Simulation summary

## gas-phase ligand-exchange reaction ZrF$_{4}$ + GeH$_{4}$ → ZrHF$_{3}$ + GeH$_{3}$F
r²SCAN-D4//ωB97X-D3(BJ) results
remark: not checked against measurements
H(products) − H(reactants) at 298 K: 173.5 kJ/mol

## gas-phase ligand exchange Pt(acac)2 + Al(CH3)2Cl → Pt(acac)Cl + Al(acac)(CH3)2, acac: acetylacetonate
r²SCAN-D4//ωB97X-D3(BJ) results
remark: not checked against measurements
H(products) − H(reactants) at 298 K: 36.5 kJ/mol

## amorphous Ga-Zn-O with Ga:Zn = 2:1, O atom (bonded to 2 Ga and 1 Zn; 2.87 Å from the defect) at an O vacancy holding one H (charge -1; as H on metal; the missing O was bonded to 3 Ga; nearest metals Ga at 1.5 Å, Ga at 2.0 Å, Zn at 2.7 Å, Ga at 2.8 Å and Zn at 3.4 Å)
LAK on r²SCAN geometries results
remark: such values missed their lab check; a learned potential made the glass; metals trap two of the electrons
C_Q(¹⁷O): 4.90 MHz

## non-crystalline In–Ga–Zn oxide with [In]:[Ga]:[Zn] = 2:1:3, O atom (bonded to 1 In, 1 Ga and 1 Zn; 3.70 Å from the defect) at interstitial H (charge -1; as a hydroxyl; nearest metals Zn at 2.5 Å, Zn at 2.6 Å, In at 2.8 Å, Ga at 3.0 Å and In at 3.2 Å)
LAK on r²SCAN geometries results
remark: such values missed their lab check; a learned potential made the glass; it may ionize in a larger cell; metals trap two of the electrons, and in HSE06 such forms are almost never as stable as charge +1; includes a lasting rearrangement of the glass
C_Q(¹⁷O): 4.48 MHz

## amorphous Ga-Zn-O with Ga:Zn = 1:1, Zn atom (bonded to 4 O; 3.48 Å from the defect) at an O vacancy with one H 2.8 Å away (charge -1; as H on metal; the missing O was bonded to 2 Ga and 1 Zn; the metals nearest to the vacant site are Ga at 1.5 Å, Zn at 1.9 Å, Ga at 2.1 Å, Zn at 3.3 Å and Ga at 3.4 Å)
HSE06 on r²SCAN geometries results
remark: such values missed their lab check; a learned potential made the glass; metals trap two of the electrons
⁶⁷Zn NQCC (C_Q): 24.9 MHz

## NiCl$_{2}$ on Si-terminated NiSi$_{2}$(111) with 6.1 I atoms per nm² preadsorbed, A = 1.15 nm²
rev-vdW-DF2 results
remark: a bond is so stretched that an adsorbate may be little more than its pieces
d(Ni_ads–Si_surf), shortest: 2.25 Å
shortest Ni(adsorbate)–Ni(surface) bond length: 2.36 Å
d(Cl_ads–Si_surf), shortest: 2.11 Å
adsorbate Ni–Cl bond length: 2.32 Å

## Rh(111) (clean), band of the C-C stretch of CH bonded to two C and Rh (mixed with the bend of CH bonded to two C and Rh; the highest in wavenumber of 3 such; 2 modes per cell) at the reacting site after the step RuCp2 → Ru(C5H5)* + C5H5*, simulation cell of 1.0 nm²
r²SCAN+rVV10 results
remark: the product may have lower forms
average length of the stretching bonds: 1.459 Å
interatomic force constant along the bond axis, from the Cartesian Hessian: 22.9 eV/Å²
band composition (share of the assigned motion): 58 %

## reactant complex of the gas-phase oxidative addition Rh(hfac)(CO) + H2O → RhH(hfac)(OH)(CO), singlet; hfac: hexafluoroacetylacetonate
PBE0-D3(BJ)//ωB97X-D3(BJ) results
remark: not checked against measurements
enthalpy relative to the separated reactants at 298 K: -109.7 kJ/mol

## bulk ZnSe (F-43m) in which Li substitutes for 6.25% of the Zn (N_Li = 1.4×10²¹ cm⁻³), regularly spaced neutral dopants, constrained to the pristine r2SCAN cell, no SO coupling
LAK on r²SCAN geometries results
remark: not checked against measurements
free holes per dopant: 1

## cleavage of the Si–N bond of the silicon nitride cluster model Si(NH$_{2}$)$_{2}$(OH)-NHSiH$_{3}$ by HF in aqueous solution, 6 added explicit waters, c(etchant) = 1 mol/L, along the associative path
ωB97M-V/C-PCM//B3LYP-D4 results
remark: this method missed its lab check
Gibbs free energy of the reactant complex relative to the separated reactants at 25 °C: -1.4 kJ/mol
Gibbs free energy of the first transition state (Si-O bond formation) relative to the separated reactants at 25 °C: 21.4 kJ/mol
ΔG of the first intermediate (adduct) vs. separated reactants at 25 °C: 9.9 kJ/mol
ΔG of TS2 vs. separated reactants (H transfer, 25 °C): 13.1 kJ/mol
G$_{rel}$ of intermediate 2 (adduct, 25 °C, reference: reactants at infinite separation): 2.9 kJ/mol
ΔG(separated reactants → H-transfer TS3) at 25 °C: 11.7 kJ/mol

## ordered Ga$_{0.25}$Al$_{0.75}$P in P$\bar{4}$3m, Sn$_{Al}$, chemically ordered alloy
r²SCAN results
QTAIM charge of the Sn atom with the defect in the +1 charge state: 1.07 e

## α-AlF$_{3}$(01$\bar{1}$2) with one extra AlF$_{3}$ formula unit, ligand transfer F* + Zn(acac)2 → acac* + ZnF(acac), which hands acac to the added Al atom (originally bonded to 5 F), cell area 1.92 nm²
ωB97M-V//r²SCAN+rVV10 results
remark: not checked against measurements
adsorption energy of the reactant in the initial state, negative when bound: -2.23 eV
ΔE$_{rxn}$ (separated reactants → separated products, lowest-energy surface configuration found): -0.35 eV

## 4H-SiC, F$_{i}$-Ga$_{Si}$, 4H polytype, charge 0, Cs symmetry, atom: the defect's F, with 1 C and 1 Ga as neighbours
RPBE at r²SCAN's lattice results
largest wavenumber from the one-atom partial Hessian (rest of the lattice frozen): 721 cm^-1

## HfO$_{2}$:La,H (Pbcn, La cation fraction 6.25%, H anion fraction 3.12%), fully relaxed, single Hf$_{30}$La$_{2}$O$_{62}$H$_{2}$ SQS
GGA-PBEsol results
remark: not checked against measurements
smallest pseudocubic lattice constant: 4.958 Å
second-longest pseudocubic lattice parameter: 5.209 Å
largest of the three pseudocubic cell lengths: 5.697 Å

## IrO$_{2}$ in P4$_{2}$/mnm, C bound to the O vacancy, C with 3 Ir and 1 O neighbors, incl. vacancy formation, μ_C from CH$_{4}$ with H$_{2}$ released, μ_O from pure O
r²SCAN results
remark: not checked against measurements
heat of solution without zero-point correction: 4.30 eV
dissolution energy including zero-point vibrational energy: 3.77 eV

## unhydroxylated α-quartz SiO$_{2}$(0001) terminated by siloxane bridges, one impact of a neutral 50 eV Ar atom, incident along the normal, aimed at a point 0.1 Å from the highest Si atom, on a line that passes 1.57 Å from O at the top and 1.51 Å from O 0.1 Å below the top, slab at 0 K, depths below the host's highest atom, negative above it
r²SCAN molecular dynamics results
remark: one trajectory, not a mean
ΔE$_{pot}$ at 44.2 fs: 26.63 eV
ΔE$_{pot}$ at 63.8 fs: 28.23 eV
ΔE$_{pot}$ at 81.6 fs: 25.82 eV
ΔE$_{pot}$ at 123.7 fs: 21.52 eV
ΔE$_{pot}$ at 373.7 fs: 12.48 eV

## gas-phase dissociative ionization e⁻ + Bi(NMe2)3 → Bi(NMe2)2 + NMe2⁺ (rearranged) + 2 e⁻
r²SCAN-D4//ωB97X-D3(BJ) results
remark: not checked against measurements
thermochemical threshold at 0 K: 7.71 eV

## cleavage of the Ti–O bond by aqueous HF$_{2}$⁻ in the Ti(OH)$_{3}$-OTi(OH)$_{3}$ cluster model of TiO$_{2}$, explicit solvation by 3 further H2O, 1 mol dm⁻³ etchant, mechanism in which the metal first coordinates the new ligand
r²SCAN-D4/SMD//B3LYP-D4 results
remark: this method missed its lab check; includes the metal's uptake of water; the metal may hold too few waters; forms with a further bridge, which can be much lower, were left out
Gibbs free energy of the first transition state (Ti-F bond formation) relative to the separated reactants at 25 °C: -3.9 kJ/mol
Gibbs energy of the Ti–F bond-forming transition state (TS2) at 25 °C measured from the reactants at infinite separation: -21.5 kJ/mol
Gibbs free energy change from the isolated reactants to transition state 3 (titanium–oxygen bond scission) at 25 °C: -18.0 kJ/mol

## O vacancy near the interface of a ZrO$_{2}$ and SiO$_{2}$ bilayer on Si(001), ZrO$_{2}$ outermost, 2.7 Å on the a-SiO$_{2}$ side of interface 3, the second one between SiO$_{2}$ and ZrO$_{2}$, at a site bonded to 1 Si + 1 Zr
TASK results
remark: one site in one model; includes a wider rearrangement of the stack; the same calculation in HSE06 missed its lab check
Fermi energy relative to the Si VBM at which charge states +2 and +1 are equally stable: 0.11 eV

## (V_O + N) near the interface of amorphous Al$_{2}$O$_{3}$ with overlying orthorhombic Hf$_{0.5}$Zr$_{0.5}$O$_{2}$(100), distance from interface 1 into the amorphous Al$_{2}$O$_{3}$: 0.0 Å
r²SCAN results
remark: one site in one model; a lower structure may be missing; not checked against measurements
E$_{bind}$ of N (isolated-atom reference, positive = stable against loss of the atom), same charge +2 with and without the atom: 1.76 eV
binding energy (positive if bound) relative to a free N atom (Fermi level at mid-gap of orthorhombic Hf0.5Zr0.5O2): 4.17 eV

## vitreous SnO$_{2}$, one He atom
r²SCAN on r²SCAN+rVV10 geometries results
remark: not checked against measurements; a learned potential made the glass
binding energy at the deepest site in the host (free gas as zero, negative if bound, median across 5 cells): 0.34 eV

## BBr(OCH$_{3}$)$_{2}$ + CH$_{3}$OH → B(OCH$_{3}$)$_{3}$ + HBr protolysis transition state in the gas phase, on the singlet potential energy surface
ωB97X-D3(BJ) results
bond-forming H···Br distance: 2.05 Å
H–Br Mayer bond order (forming bond): 0.25

## non-crystalline In–Ga–Zn oxide with [In]:[Ga]:[Zn] = 1:3:2, Zn atom (bonded to 4 O and 1 H; to 4 O without the defect; 1.96 Å from the defect) at an O vacancy holding one H (charge -1; as H on metal; the missing O was bonded to 2 Ga and 2 Zn; nearest metals Ga at 1.8 Å, Zn at 2.2 Å, Ga at 2.4 Å, Zn at 3.3 Å and Ga at 3.6 Å)
r²SCAN results
remark: such values missed their lab check; a learned potential made the glass; metals trap two of the electrons, and in HSE06 such forms are almost never as stable as charge +1
⁶⁷Zn NQCC (C_Q): 39.7 MHz
asymmetry parameter of the nuclear quadrupole interaction: 0.61

## rutile GeO2 in P42/mnm, Ga on Ge's site next to Ga on Ge's site, in its lowest form at each charge
HSE06 results
remark: the pair may not be bound; not checked against measurements
Ω$_{rel}$ for q = -2 with E$_{F}$ at the valence-band maximum: 7.2 Å³
relaxation volume at charge -2, Fermi level at the bottom of the conduction band: -9.7 Å³
slope of defect formation energy vs. (001) biaxial tensile strain, charge state -2, Fermi level at VBM: -130 meV/%
dE_f/dε (uniaxial stress ∥ [100], tensile ε > 0, q = -2, E$_{F}$ = E$_{VBM}$): -36 meV/%

## a bilayer of BiTeI (I-Bi-Te from the bottom) on BiTeI (Te-Bi-I from the bottom) sliding from AbC AcB to AbC BaC stacking, sites lettered from the bottom, anions in capitals
LDA results
remark: not checked against measurements
lattice constant set equal to that of the freestanding monolayer: 4.281 Å
change in electrostatic potential difference across the slab (vacuum above minus vacuum below): -16.3 mV
magnitude of ΔP_2D/2 on switching (out-of-plane dipole per unit area): 0.072 pC/m
energy barrier to lateral sliding of the layers: 18.85 meV per unit cell
barrier height per unit area along the sliding path: 1.187 meV Å⁻²
τ$_{max}$ for interlayer sliding: 249 MPa

## LiNbO3-type LiTaO$_{3}$, Pb$_{Li}$
G₀W₀@r²SCAN + r²SCAN relaxation energies results
remark: spin-orbit coupling matters here, and is left out; the host's gap is unsure; not converged with the cell's size; not checked against measurements
transition level (+/3+) above E$_{v}$: 2.47 eV

## the reaction IrH(PF3)4* → Ir(PF3)4* + H* on Ir(111) precovered with 3.7 N per nm², 1.61 nm² cell
rev-vdW-DF2 results
remark: the barrier may be too low, as DFT didn't follow the whole path
Ir-H bond length in the transition state (breaking bond): 2.32 Å
magnitude of the TS imaginary frequency with the slab atoms held fixed: 497 cm^-1
Bader charge on the adsorbate in the transition state (net): 0.03 e
ΔZPE‡ (forward): -0.06 eV

## bond-breaking step Si$_{2}$H$_{6}$* → SiH$_{3}$SiH$_{2}$* + H* on chlorine-precovered ruthenium (0001), 5.9 Cl nm⁻², A = 1.02 nm²
r²SCAN+rVV10//rev-vdW-DF2 results
remark: the same calculation in rev-vdW-DF2 missed its lab check on clean surfaces' barriers; an adsorbate has partly split
reverse E$_{a}$ relative to isolated adsorbed products: 0.72 eV

## reaction Sc(Me-amd)Cp2* → Sc(cyclo[CCHCHCHCH])(Me-amd)(Cp)* + H* on Al/Sc-terminated Al3Sc(111) precovered with 15.3 Al per nm², 2.03 nm² cell, Me-amd: N,N'-dimethylacetamidinate
harmonic transition-state theory on optB88-vdW//rev-vdW-DF2 results
remark: the same calculation in rev-vdW-DF2 missed its lab check on clean surfaces' barriers; the surface itself rearranges; the layer rearranges into a higher form than its reference, and a lower one may exist; the barrier may be too low, as DFT didn't follow the whole path; only an estimate, as no saddle converged; may be too fast, as any rise to the separated fragments isn't counted
log10 k$_{fwd}$ (s⁻¹) at 200 °C: 5.0
log10 k$_{fwd}$ (s⁻¹) at 300 °C: 6.1
log10 k$_{fwd}$ (s⁻¹) at 400 °C: 6.9
log10 of the reactive sticking coefficient at 300 °C: -2.1

## gaseous Ga(SiMe3)Cl2, name: dichloro(trimethylsilyl)gallium
binary-encounter-Bethe (BEB) theory on G0W0 levels//ωB97X-D3(BJ) results
remark: not checked against measurements
total electron ionization cross section at 70 eV: 22.6 Å²
total electron ionization cross section at 100 eV: 21.6 Å²
total electron ionization cross section at 200 eV: 16.9 Å²
total electron ionization cross section at 500 eV: 9.97 Å²
total electron ionization cross section at 1000 eV: 6.10 Å²

## bulk GaSb (F-43m) in which 3.12% of the gallium sites are occupied by scandium (impurity density 5.5×10²⁰ cm⁻³), neutral dopants in a periodic supercell, lattice constants fixed at the undoped r2SCAN+rVV10 values, without SOC
LAK on r²SCAN geometries results
remark: not checked against measurements
valence-band shift ΔE$_{v}$ relative to the undoped crystal, aligned at the host cores: -0.078 eV
unfolded spectral weight of the valence band maximum: 95 %
Sc-projected weight of the valence-band edge: 4.3 %
conduction-band shift ΔE$_{c}$ relative to the undoped crystal, aligned at the host cores: 0.041 eV
unfolded weight at the conduction band edge E$_{c}$: 89 %
proportion of the CBM wavefunction residing on Sc: 0.0 %

## non-crystalline In–Ga–Zn oxide with [In]:[Ga]:[Zn] = 1:2:1, O atom (neighbours Ga at 1.85 Å (which has 4 O), Ga at 2.08 Å (5 O), In at 2.12 Å (5 O); 2.16 Å from the defect) at an O vacancy (charge +2; the missing O was bonded to 1 In and 3 Ga; nearest metals In at 2.0 Å, Ga at 2.3 Å, Ga at 2.3 Å, Ga at 2.6 Å and Ga at 3.4 Å), broadened by 1 eV, energy scale aligned to the experimental peak of ZnO
r²SCAN with a full core hole results
remark: not checked against measurements; a learned potential made the glass; includes a lasting rearrangement of the glass
O K-edge absorption cross section at the 1st of 3 peaks: 1.01 Mb
oxygen K-edge photoabsorption cross section at peak 2 of 3: 0.95 Mb
σ$_{abs}$ at the 3rd of 3 O K-edge peaks: 0.41 Mb